Calculations on glaserite K1.5Na0.5SO4 (at a pressure of 10 GPa) with PBE0@PBE yield a calculated band-gap energy of 9.4 eV.